The (11-20) surface of TiSiC2 in P63mc (8.1 Å film) was studied in PBEsol, where its surface energy σ equals 2.2 J m⁻².